formula & case & theory & remark & result \\
\hline
Ga2O3 with an amorphous structure & Ga atom (neighbours O at 1.85, 1.87, 2.00 and 2.30 Å; H at 1.58 Å; nearest metal Ga at 3.00 Å; 1.58 Å from the defect) at an O vacancy holding two H (charge 0; as two H on metals; the missing O was bonded to 3 Ga; nearest metals Ga at 1.8 Å, Ga at 1.9 Å, Ga at 2.0 Å, Ga at 2.8 Å and Ga at 3.2 Å) & DFT (r2SCAN) & such values missed their lab check; a learned potential made the glass & C_Q (e²qQ/h) of ⁷¹Ga 38.5 MHz; EFG asymmetry parameter η 0.50 \\
amorphous indium gallium oxide with an atomic In:Ga ratio of 1:5 & Ga atom (bonded to 4 O; 3.61 Å from the defect) at an O vacancy (charge 0; the missing O was bonded to 1 In and 2 Ga; nearest metals Ga at 1.3 Å, Ga at 1.8 Å, In at 2.4 Å, Ga at 3.3 Å and Ga at 3.6 Å) & DFT (r2SCAN) & such values missed their lab check; a learned potential made the glass & C_Q (e²qQ/h) of ⁷¹Ga 22.6 MHz; EFG asymmetry parameter η 0.36 \\
a-In–Ga–Zn–O with cation ratio In:Ga:Zn = 1:4:1 & Ga atom (bonded to 4 O; 3.55 Å from the defect) at an O vacancy (charge 0; the missing O was bonded to 1 In and 2 Ga; nearest metals Ga at 1.3 Å, In at 1.9 Å, Ga at 2.0 Å, Zn at 3.3 Å and Ga at 3.4 Å) & DFT (r2SCAN) & such values missed their lab check; a learned potential made the glass & C_Q (e²qQ/h) of ⁷¹Ga -16.8 MHz; EFG asymmetry parameter η 0.36 \\
amorphous gallium zinc oxide with an atomic Ga:Zn ratio of 5:1 & Ga atom (bonded to 4 O at 1.80 to 1.87 Å) (the lower in coupling of 2 such), defect-free, quenched sample 3 & DFT (r2SCAN) & such values missed their lab check; a learned potential made the glass & C_Q (e²qQ/h) of ⁷¹Ga -12.3 MHz; EFG asymmetry parameter η 0.34 \\
amorphous indium gallium oxide with an atomic In:Ga ratio of 1:2 & Ga atom (bonded to 5 O at 1.87 to 1.98 Å), defect-free, quenched sample 5 & DFT (r2SCAN) & such values missed their lab check; a learned potential made the glass & C_Q (e²qQ/h) of ⁷¹Ga -16.7 MHz; EFG asymmetry parameter η 0.61 \\
amorphous In-Ga-Zn oxide (In:Ga:Zn = 1:3:2) & Ga atom (bonded to 4 O; 3.96 Å from the defect) at an O vacancy (charge +2; the missing O was bonded to 1 In and 2 Ga; nearest metals Ga at 2.4 Å, In at 2.5 Å, Ga at 2.5 Å, Zn at 2.9 Å and Zn at 3.3 Å) & DFT (r2SCAN) & such values missed their lab check; a learned potential made the glass; the sign means little, as η is near 1 & C_Q (e²qQ/h) of ⁷¹Ga -20.0 MHz; EFG asymmetry parameter η 0.96 \\
amorphous InGaZnO4 quenched at 3 K/ps & Ga atom (bonded to 5 O; to 4 O without the defect; 3.65 Å from the defect) at an O vacancy with one H 3.7 Å away (charge -1; as H on metal; the missing O was bonded to 1 In, 1 Ga and 2 Zn; the metals nearest to the vacant site are Ga at 1.2 Å, Ga at 1.7 Å, Ga at 2.8 Å, Zn at 3.0 Å and In at 3.3 Å) & LAK on r²SCAN geometries & such values missed their lab check; a learned potential made the glass; it may ionize in a larger cell; metals trap two of the electrons, and in HSE06 such forms are almost never as stable as charge +1 & C_Q (e²qQ/h) of ⁷¹Ga 18.0 MHz \\
amorphous In-Ga oxide (In:Ga = 2:1) & Ga atom (bonded to 4 O at 1.79 to 1.92 Å), defect-free, quenched sample 5 & HSE06 on r²SCAN geometries & such values missed their lab check; a learned potential made the glass & C_Q (e²qQ/h) of ⁷¹Ga -15.7 MHz \\
amorphous gallium zinc oxide with an atomic Ga:Zn ratio of 2:1 & Ga atom (bonded to 4 O; 3.68 Å from the defect) at interstitial H (charge +1; as a hydroxyl; nearest metals Ga at 2.4 Å, Ga at 2.6 Å, Zn at 2.6 Å, Ga at 2.6 Å and Zn at 3.2 Å) & LAK on r²SCAN geometries & such values missed their lab check; a learned potential made the glass & C_Q (e²qQ/h) of ⁷¹Ga 12.3 MHz \\
a-In–Ga–Zn–O with cation ratio In:Ga:Zn = 2:3:1 & Ga atom (bonded to 4 O; 3.06 Å from the defect) at interstitial H (charge -1; as H on metal; nearest metals Ga at 1.7 Å, Zn at 1.8 Å, Ga at 2.7 Å, Ga at 3.1 Å and In at 3.2 Å) & HSE06 on r²SCAN geometries & such values missed their lab check; a learned potential made the glass; usually not the lowest form at this charge & C_Q (e²qQ/h) of ⁷¹Ga 25.1 MHz \\
a-In–Ga–Zn–O with cation ratio In:Ga:Zn = 1:3:6 & Ga atom (bonded to 4 O at 1.79 to 1.88 Å), defect-free, quenched sample 7 & DFT (r2SCAN) & such values missed their lab check; a learned potential made the glass & C_Q (e²qQ/h) of ⁷¹Ga -16.6 MHz; EFG asymmetry parameter η 0.58 \\
a-In–Ga–Zn–O with cation ratio In:Ga:Zn = 3:1:1 & Ga atom (bonded to 4 O; to 5 O without the defect; 2.44 Å from the defect) at interstitial H (charge -1; as H on metal; nearest metals In at 1.7 Å, Ga at 2.4 Å, Ga at 2.9 Å, In at 2.9 Å and In at 3.2 Å) & LAK on r²SCAN geometries & such values missed their lab check; a learned potential made the glass; usually not the lowest form at this charge & C_Q (e²qQ/h) of ⁷¹Ga 29.2 MHz \\
amorphous gallium zinc oxide with an atomic Ga:Zn ratio of 1:2 & Ga atom (bonded to 4 O; 2.46 Å from the defect) at an O vacancy holding two H (charge +2; as one H on metal and a hydroxyl; the missing O was bonded to 2 Ga and 1 Zn; nearest metals Ga at 1.9 Å, Ga at 1.9 Å, Ga at 2.9 Å, Zn at 3.0 Å and Zn at 3.3 Å) & HSE06 on r²SCAN geometries & such values missed their lab check; a learned potential made the glass & C_Q (e²qQ/h) of ⁷¹Ga -12.8 MHz \\
a-In–Ga–Zn–O with cation ratio In:Ga:Zn = 3:2:1 & Ga atom (bonded to 4 O; 3.41 Å from the defect) at an O vacancy (charge 0; the missing O was bonded to 1 In, 1 Ga and 1 Zn; nearest metals Zn at 1.5 Å, Ga at 1.7 Å, In at 2.5 Å, In at 3.1 Å and Ga at 3.4 Å) & DFT (r2SCAN) & such values missed their lab check; a learned potential made the glass & C_Q (e²qQ/h) of ⁷¹Ga -20.6 MHz; EFG asymmetry parameter η 0.22 \\
amorphous indium gallium oxide with an atomic In:Ga ratio of 1:1 & Ga atom (bonded to 6 O; to 5 O without the defect; 3.95 Å from the defect) at interstitial H (charge -1; as H on metal; nearest metals In at 1.8 Å, In at 2.2 Å, In at 2.5 Å, Ga at 3.0 Å and Ga at 3.2 Å) & HSE06 on r²SCAN geometries & such values missed their lab check; a learned potential made the glass; usually not the lowest form at this charge & C_Q (e²qQ/h) of ⁷¹Ga -24.5 MHz \\
amorphous gallium zinc oxide with an atomic Ga:Zn ratio of 1:1 & Ga atom (with a share of the trapped electrons; neighbours O at 1.83, 1.87 and 1.92 Å; nearest metal Zn at 2.48 Å; 1.68 Å from the defect) at an O vacancy (charge 0; the missing O was bonded to 1 Ga and 2 Zn; nearest metals Zn at 1.4 Å, Ga at 1.7 Å, Zn at 1.9 Å, Ga at 3.1 Å and Ga at 3.4 Å) & HSE06 on r²SCAN geometries & such values missed their lab check; a learned potential made the glass & C_Q (e²qQ/h) of ⁷¹Ga -14.3 MHz; EFG asymmetry parameter η 0.81 \\
amorphous In-Ga oxide (In:Ga = 3:1) & Ga atom (bonded to 4 O; 2.95 Å from the defect) at an O vacancy with one H 2.6 Å away (charge -1; as H on metal; the missing O was bonded to 3 In; the metals nearest to the vacant site are In at 1.6 Å, In at 2.2 Å, In at 2.5 Å, In at 2.8 Å and Ga at 3.0 Å) & DFT (r2SCAN) & such values missed their lab check; a learned potential made the glass; it may ionize in a larger cell; metals trap two of the electrons, and in HSE06 such forms are almost never as stable as charge +1; the sign means little, as η is near 1 & C_Q (e²qQ/h) of ⁷¹Ga 9.0 MHz; EFG asymmetry parameter η 0.90 \\
a-In–Ga–Zn–O with cation ratio In:Ga:Zn = 4:1:1 & Ga atom (bonded to 4 O; 3.90 Å from the defect) at an O vacancy (charge +2; the missing O was bonded to 4 In; nearest metals In at 2.0 Å, In at 2.6 Å, In at 2.6 Å, In at 2.7 Å and In at 3.6 Å) & LAK on r²SCAN geometries & such values missed their lab check; a learned potential made the glass; includes a lasting rearrangement of the glass & C_Q (e²qQ/h) of ⁷¹Ga 7.4 MHz \\
amorphous In-Ga-Zn oxide (In:Ga:Zn = 2:1:3) & Ga atom (bonded to 4 O at 1.82 to 1.88 Å), defect-free, quenched sample 7 & DFT (r2SCAN) & such values missed their lab check; a learned potential made the glass & C_Q (e²qQ/h) of ⁷¹Ga -6.4 MHz; EFG asymmetry parameter η 0.53 \\
amorphous Ga-Zn oxide (Ga:Zn = 1:5) & Ga atom (bonded to 4 O; 3.29 Å from the defect) at an O vacancy holding two H (charge 0; as two H on metals; the missing O was bonded to 4 Zn; nearest metals Zn at 2.0 Å, Zn at 2.1 Å, Zn at 2.4 Å, Zn at 2.8 Å and Zn at 2.9 Å) & HSE06 on r²SCAN geometries & such values missed their lab check; a learned potential made the glass; includes a lasting rearrangement of the glass & C_Q (e²qQ/h) of ⁷¹Ga -18.7 MHz \\